Calculated properties

According to r²SCAN+rVV10, the reaction MoH(C5H5)2* + H2 → MoH2(C5H5)* + CpH on β-Si3N4(0001) with 6.0 OH and 6.0 NH per nm², carrying the product of O-H* + MoCp2H2 → O-MoH(C5H5)2* + H2 (1.50 nm² cell) (remark: not checked against measurements; the gaseous product is hardly bound there; the slab has a lower form) has a reaction energy to the adsorbed products, relative to the separated reactants of 2.05 eV.
According to rev-vdW-DF2//r²SCAN+rVV10, the reaction Ru(EtCp)* + H2 → RuH* + EtCpH on hydroxylated monoclinic ZrO2(-111), with 4.5 bridging OH per nm², carrying the product of O-H* + Ru(EtCp)(dmpd) → O-Ru(EtCp)* + Hdmpd (1.33 nm² cell) (remark: not checked against measurements; a barrierless path may exist; from a constrained structure, not a true saddle; includes a rearrangement of the surface) has a ΔE‡ (from the adsorbed state) of 0.20 eV.
At the transition-state theory on rev-vdW-DF2//r²SCAN+rVV10 level, the reaction [C6H5N]H* + Hf(NEtMe)4 → [C6H5N]Hf(NEtMe)3* + HNEtMe (Hf(NEtMe)4 = tetrakis(ethylmethylamido)hafnium) at a full inhibitor layer of aniline (bound by aniline → C6H6N* + ½ H2; 2.7 per nm²) on clean W(110) (1.48 nm² cell, gas at 10 Pa) (remark: not checked against measurements; with estimated vibrations) shows a k_B T² d ln k/dT for the reaction from the adsorbed state at 250 °C of 0.64 eV, a log10 of the rate constant from the adsorbed state in s⁻¹ at 250 °C of 3.2, a lg(k_rev/s⁻¹), T = 250 °C of 12.1 and a log10 γ (γ = reaction probability per collision) at 250 °C of -9.9.
According to HSE06-D3(BJ)//r²SCAN+rVV10, the reaction Mo(PhEt)2 → Mo(PhEt)* + PhEt (Mo(PhEt)2 = bis(ethylbenzene)molybdenum) on native oxide of tungsten, modeled as amorphous WO3 with 4.1 OH per nm² (1.46 nm² cell) (remark: r2SCAN+rVV10 missed its lab check on barriers; a lower path may exist; an electron probably moves on adsorption; from a constrained structure, not a true saddle; its electronic state is in doubt; one patch of a glass that a learned potential made; the adsorbed molecule is an ion) has a ΔE‡ (from the adsorbed state) of 0.87 eV.
According to r²SCAN+rVV10, the reaction [C6H6N]* + Ta(NMe2)5 → NMe2* + [C6H6N]Ta(NMe2)4* (Ta(NMe2)5 = pentakis(dimethylamido)tantalum) at a full inhibitor layer of aniline (bound by aniline → C6H6N* + ½ H2; 3.9 per nm²) on bare cubic TaN(100), distorted (1.54 nm² cell) (remark: not checked against measurements; from a constrained structure, not a true saddle; its electronic state is in doubt; the ideal slab's distortion is peculiar to this cell) has a ΔE‡ relative to the separated reactants of 6.95 eV and a ΔE‡ (from the adsorbed state) of 7.67 eV.
At the transition-state theory on rev-vdW-DF2//r²SCAN+rVV10 level, the reaction O-H* + Hf(NMe2)4 → O-Hf(NMe2)3* + HNMe2 (Hf(NMe2)4 = tetrakis(dimethylamido)hafnium) at a full inhibitor layer of aniline (bound by aniline + OH* → C6H6N* + H2O; 4.6 per nm²), less one molecule per cell, on hydroxylated m-HfO2(-111) (2.3 terminal OH/nm², 2.3 bridging OH/nm²) (1.31 nm² cell, gas at 10 Pa) (remark: not checked against measurements; a higher saddle may lie on the way; from a constrained structure, not a true saddle; with estimated vibrations) shows a k_B T² d ln k/dT for the reaction from the adsorbed state at 250 °C of 3.66 eV, a log10 of the rate constant from the adsorbed state in s⁻¹ at 250 °C of -28.8 and a log10 γ (γ = reaction probability per collision) at 250 °C of -43.1.
At the optB88-vdW//r²SCAN+rVV10 level, the reaction MoF5* + H2 → MoHF4* + HF on disordered RuO2 layer on Ru(0001), with 3.8 OH per nm² (a model of ruthenium's native oxide), carrying the product of O-H* + MoF6 → O-MoF5* + HF (1.57 nm² cell) (remark: not checked against measurements; its electronic state is in doubt; one patch of a glass that a learned potential made; the precursor's own reaction is doubtful; the product isn't quite the equation's) shows a reaction energy to the adsorbed products, relative to the separated reactants of 1.15 eV and a reaction energy from the separated reactants to the separated products of 1.24 eV.
At the r²SCAN+rVV10 level, MoCl5 adsorbed on (2×1)-O/Mo(110) with 1/2 ML of O at 3-fold sites (1.12 nm² cell) (remark: includes a rearrangement of the surface; the adsorbed molecule has a nearly broken bond) shows a change in the surface-normal dipole moment per cell on adsorption, positive if its positive end is on the vacuum side of -0.30 e Å, a ΔWF upon adsorption of 0.48 eV, a ZPE correction to the adsorption energy of 0.02 eV and an entropy of adsorption in the harmonic approximation at 250 °C and 1 bar of -187 J/(mol K).
According to transition-state theory on r²SCAN+rVV10, tetrakis(dimethylamido)hafnium adsorbed on a full inhibitor layer of CF3C2H4SH (bound by CF3C2H4SH → C3H4SF3* + ½ H2; 5.7 per nm²) on bare Ru(0001) (1.57 nm² cell, gas at 10 Pa) (remark: not checked against measurements; with estimated vibrations) has a log10(equilibrium coverage) of the molecularly adsorbed species at 250 °C, as a fraction of sites and with reactions neglected of -10.9.
At the r²SCAN+rVV10 level, the reaction C12H28NSi* + H2 → SiMe2(nOct)(NMe2) + H* at a full inhibitor layer of (dimethylamino)dimethyl(octyl)silane (bound by SiMe2(nOct)(NMe2) → SiC12H28N* + ½ H2; 1.1 per nm²) on clean TiN(100) surface (1.78 nm² cell) (remark: crowded by its periodic images; the reference surface relaxed to a lower form) shows a H–C separation at the saddle point for the bond that forms of 1.59 angstrom, a H-H distance at the transition state, for a bond that the reaction breaks of 0.95 angstrom, a d_TS(C–Ti) of the bond cleaved in the reaction of 2.51 angstrom, a d_TS(N–Ti) of the bond cleaved in the reaction of 2.45 angstrom, a TS imaginary frequency (lower bound) of 967 cm⁻¹ and a zero-point energy correction to the transition-state energy relative to the separated reactants of 0.12 eV.
At the transition-state theory on HSE06-D3(BJ)//r²SCAN+rVV10 level, the reaction O-H* + Ru(EtCp)2 → O-Ru(EtCp)* + EtCpH (Ru(EtCp)2 = bis(ethylcyclopentadienyl)ruthenium) at a full inhibitor layer of (dimethylamino)dimethyl(3,3,3-trifluoropropyl)silane (bound by SiMe2(C2H4CF3)(NMe2) + H* → SiC5H10F3* + C2H7N; 2.1 per nm²) on a-SiO2 slab with 4.1 surface OH per nm² (1.45 nm² cell, gas at 10 Pa) (remark: not checked against measurements; an unconfirmed saddle; one patch of a glass that a learned potential made; the slab has a lower form; with estimated vibrations) shows a k_B T² d ln k/dT for the reaction from the adsorbed state at 250 °C of 3.17 eV, a log10 of the rate constant from the adsorbed state in s⁻¹ at 250 °C of -19.4, a lg(k_rev/s⁻¹), T = 250 °C of 5.7 and a log10 γ (γ = reaction probability per collision) at 250 °C of -31.7.
According to ωB97M-V//r²SCAN+rVV10, the reaction [C2H3O2]* + MoO2(acac)2 → acac* + [C2H3O2]MoO2(acac)* (MoO2(acac)2 = bis(acetylacetonato)dioxomolybdenum) at a full inhibitor layer of acetic acid (bound by AcOH + OH* → C2H3O2* + H2O; 5.4 per nm²) on a-Al2O3 slab with 7.2 surface OH per nm² (1.11 nm² cell) (remark: not checked against measurements; a higher saddle may lie on the way; crowded by its periodic images; from a constrained structure, not a true saddle; one patch of a glass that a learned potential made; the reference layer relaxed to a lower form; the slab has a lower form) has a ΔE‡ (from the adsorbed state) of 2.78 eV.
At the rev-vdW-DF2//r²SCAN+rVV10 level, the reaction HfCp2Cl2 → C10H9Cl2Hf* + H* (by C-H scission; HfCp2Cl2 = dichlorobis(cyclopentadienyl)hafnium) on clean Co(0001) (0.84 nm² cell) (remark: not checked against measurements) shows a reaction energy from the separated reactants to the adsorbed products, with the surface annealed of -1.66 eV.
According to RPBE//r²SCAN+rVV10, the reaction C4H7O2* → C3H7* + CO2 at a full inhibitor layer of butanoic acid (bound by nPrCOOH → C4H7O2* + ½ H2; 6.1 per nm²) on bare Cu(111) (1.48 nm² cell) (remark: r2SCAN+rVV10 missed its lab check on layers' densities and losses; the gaseous product is hardly bound there) has a reaction energy to the adsorbed products of 3.03 eV.
According to transition-state theory on HSE06-D3(BJ)//r²SCAN+rVV10, the reaction C6H11O* + H* → C6H12O at a full inhibitor layer of 3-hexyne (bound by hexyne + H* → C6H11*; 2.8 per nm²) on wurtzite CoO(0001) with 5.7 bridging OH per nm² (a model of cobalt's native oxide) (1.40 nm² cell) (remark: r2SCAN+rVV10 missed its lab check on layers' densities and losses) has an Arrhenius activation energy for desorption of the gaseous product at 250 °C of 0.80 eV and a lg(k_des/s⁻¹) for gaseous product desorption, T = 250 °C of 10.8.
At the r²SCAN+rVV10 level, the reaction Ru(dmbd)(CO)3 → Ru(dmbd)(CO)2* + CO (Ru(dmbd)(CO)3 = tricarbonyl(2,3-dimethylbutadiene)ruthenium) on a-Si2N2O surface with 1.7 NH2 nm⁻², 3.4 OH nm⁻² and 3.4 NH nm⁻² (1.18 nm² cell) (remark: not checked against measurements; its edge-sharing tetrahedra may be unusually reactive; one patch of a glass that a learned potential made; the slab has a lower form) shows a reaction energy to the adsorbed products, relative to the separated reactants of 0.61 eV, a reaction energy from the separated reactants to the separated products of 0.87 eV and a reaction energy for desorption of the gaseous product of 0.26 eV.
At the optB88-vdW//r²SCAN+rVV10 level, the reaction O-H* + Hf(NMe2)4 → O-Hf(NMe2)3* + HNMe2 (Hf(NMe2)4 = tetrakis(dimethylamido)hafnium) at a full inhibitor layer of (dimethylamino)trimethylsilane (bound by SiMe3(NMe2) + H* → SiC3H9* + C2H7N; 2.8 per nm²), less one molecule per cell, on hydroxylated wz-ZnO(0001) slab with a bridging OH surface density of 5.6 nm⁻² (1.44 nm² cell) (remark: not checked against measurements; other bonds change too; the polar slab has an unscreened field) shows a ΔE‡ relative to the separated reactants of -1.20 eV, a ΔE‡ (from the adsorbed state) of 0.57 eV, an increase in TS energy caused by the inhibitor, relative to the uninhibited surface, each at its best site of 1.69 eV, a reaction energy to the adsorbed products, relative to the separated reactants of -1.60 eV and a reaction energy from the separated reactants to the separated products of -1.24 eV.